Simulation summary

optB88-vdW//r2SCAN+rVV10 gives the reaction O-H* + MoCl5 → O-MoCl4* + HCl at a full inhibitor layer of acetic acid (bound by AcOH + OH* → C2H3O2* + H2O; 0.7 per nm²) on methylated amorphous SiO2 (a model of SiOCH), with 2.8 Si-CH3 and 1.4 OH per nm² (1.45 nm² cell) (remark: not checked against measurements; one patch of a glass that a learned potential made; the slab may have a lower form) an E_TS relative to the separated reactants of 1.48 eV, an activation energy E_a referenced to the adsorbed state of 2.13 eV, an increase in TS energy caused by the inhibitor, relative to the uninhibited surface, each at its best site of 1.73 eV, a reaction energy from the separated reactants to the adsorbed products of -0.37 eV and a reaction energy to the fully separated products, referenced to the separated reactants of 0.02 eV. HSE06-D3(BJ)//r2SCAN+rVV10 predicts that the reaction O-[C3H7Cl2Si]* + MoCl5 → O-MoCl4* + [C3H7Cl2Si]Cl at a full inhibitor layer of trichloro(propyl)silane (bound by Si(nPr)Cl3 + H* → SiC3H7Cl2* + HCl; 2.7 per nm²), less one molecule per cell, on amorphous Al2O3 with 7.2 OH per nm² (1.11 nm² cell) (remark: not checked against measurements; an unconfirmed saddle; one patch of a glass that a learned potential made; the slab has a lower form) has an E_TS relative to the separated reactants of 0.14 eV and an activation energy E_a referenced to the adsorbed state of 1.68 eV.